Simulation summary

PBEsol+D3 run on monoclinic Ag2GaBTe2Se2 (space group C2, monoclinic) (remark: doubtful) finished: directional harmonic mean hole mass ⟨1/m_h*⟩⁻¹ = 0.610 m_e
vdW-DF run on monoclinic Cd6S5Te (space group Cm, monoclinic) finished: directional harmonic mean hole mass ⟨1/m_h*⟩⁻¹ = 0.298 m_e
DFT (LDA) run on tetragonal ZnHfN2 (zinc hafnium nitride) (space group I-42d, tetragonal) (remark: doubtful) finished: directional harmonic mean hole mass ⟨1/m_h*⟩⁻¹ = 1.418 m_e
PBEsol+D3 run on monoclinic Ca4MgZnO6 (calcium magnesium zinc oxide) (space group C2/m, monoclinic) (remark: doubtful) finished: directional harmonic mean hole mass ⟨1/m_h*⟩⁻¹ = 1.420 m_e
DFT (r2SCAN) run on rhombohedral Ag2PbSnCl6 (silver lead tin chloride) (space group R3, rhombohedral) (remark: doubtful) finished: directional harmonic mean hole mass ⟨1/m_h*⟩⁻¹ = 1.637 m_e
r2SCAN+D3(BJ)-ATM run on monoclinic Ca3ZnO4 (calcium zinc oxide) (space group Pm, monoclinic) (remark: doubtful) finished: directional harmonic mean hole mass ⟨1/m_h*⟩⁻¹ = 1.618 m_e
DFT (LDA) run on rhombohedral Mg2HgO3 (magnesium mercury oxide) (space group R-3m, rhombohedral) finished: directional harmonic mean hole mass ⟨1/m_h*⟩⁻¹ = 1.095 m_e
DFT (r2SCAN) run on orthorhombic CdHgZnSe3 (cadmium mercury zinc selenide) (space group Pmm2, orthorhombic) finished: directional harmonic mean hole mass ⟨1/m_h*⟩⁻¹ = 0.153 m_e
DFT (PBEsol) run on trigonal BaZnOTe (space group P3m1, trigonal) finished: directional harmonic mean hole mass ⟨1/m_h*⟩⁻¹ = 0.278 m_e, shear modulus (VRH average) = 19.84 GPa, isotropic Young's modulus in the Voigt–Reuss–Hill (VRH) scheme = 52.28 GPa, second-order elastic constant C11 = 94.07 GPa, second-order elastic constant C12 = 44.73 GPa
DFT (r2SCAN) run on orthorhombic YSc6InN8 (yttrium scandium indium nitride) (space group Cmmm, orthorhombic) finished: directional harmonic mean hole mass ⟨1/m_h*⟩⁻¹ = 0.419 m_e
PBEsol+U run on tetragonal Zn2GeSiN4 (space group I-4, tetragonal) (remark: doubtful) finished: directional harmonic mean hole mass ⟨1/m_h*⟩⁻¹ = 1.310 m_e
DFT (LDA) run on tetragonal Cs2SbOF5 (space group I4mm, tetragonal) (remark: doubtful) finished: directional harmonic mean hole mass ⟨1/m_h*⟩⁻¹ = 3.151 m_e
DFT (r2SCAN) run on trigonal Mg8Te7O (space group P3m1, trigonal) (remark: doubtful) finished: directional harmonic mean hole mass ⟨1/m_h*⟩⁻¹ = 0.568 m_e
DFT (LDA) run on AuAlS2 (space group Ibam) finished: directional harmonic mean hole mass ⟨1/m_h*⟩⁻¹ = 0.274 m_e
DFT (PBEsol) run on monoclinic Li2BiSbTe4 (space group P2/m, monoclinic) finished: directional harmonic mean hole mass ⟨1/m_h*⟩⁻¹ = 0.691 m_e, shear modulus (VRH average) = 21.15 GPa, isotropic Young's modulus in the Voigt–Reuss–Hill (VRH) scheme = 52.71 GPa, Hill-averaged Poisson ratio = 0.246, longitudinal wave velocity of the polycrystalline aggregate = 3.144 km s⁻¹
TPSS run on triclinic LiAgPbSnS2Se2 (space group P1, triclinic) finished: directional harmonic mean hole mass ⟨1/m_h*⟩⁻¹ = 0.704 m_e, ΔE_mix vs. C2 Li2PbSnS2Se2 and C2 Ag2PbSnS2Se2 = 9.913 meV per atom
DFT (PBEsol) run on Sc3In3AlN7 (space group R3m) finished: directional harmonic mean hole mass ⟨1/m_h*⟩⁻¹ = 0.517 m_e, shear modulus (VRH average) = 126.2 GPa, isotropic Young's modulus in the Voigt–Reuss–Hill (VRH) scheme = 313.6 GPa, second-order elastic constant C11 = 386.5 GPa, second-order elastic constant C12 = 123.5 GPa
DFT (PBEsol) run on Ca3SeC3 (space group P-6m2) finished: directional harmonic mean hole mass ⟨1/m_h*⟩⁻¹ = 0.596 m_e, shear modulus (VRH average) = 31.27 GPa, isotropic Young's modulus in the Voigt–Reuss–Hill (VRH) scheme = 80.72 GPa, second-order elastic constant C11 = 114.7 GPa, second-order elastic constant C12 = 64.85 GPa
DFT (r2SCAN) run on orthorhombic Be2Cd2SeTe3 (space group Amm2, orthorhombic) finished: directional harmonic mean hole mass ⟨1/m_h*⟩⁻¹ = 0.277 m_e
r2SCAN+rVV10 run on triclinic Cu2TeI3Br3 (space group P1, triclinic) (remark: doubtful) finished: directional harmonic mean hole mass ⟨1/m_h*⟩⁻¹ = 0.823 m_e
DFT (r2SCAN) run on cubic Sr2YAuO6 (strontium yttrium gold oxide) (space group Fm-3m, cubic) (remark: doubtful) finished: directional harmonic mean hole mass ⟨1/m_h*⟩⁻¹ = 2.192 m_e
AM05 run on Na4Mg2Zn2SbAs3 (space group Fmm2) finished: directional harmonic mean hole mass ⟨1/m_h*⟩⁻¹ = 0.097 m_e
r2SCAN+D3(BJ)-ATM run on Ca2CdS3 (space group Immm) (remark: doubtful) finished: directional harmonic mean hole mass ⟨1/m_h*⟩⁻¹ = 0.653 m_e
vdW-DF run on rhombohedral Na2BaSnBr6 (sodium barium tin bromide) (space group R3, rhombohedral) finished: directional harmonic mean hole mass ⟨1/m_h*⟩⁻¹ = 2.761 m_e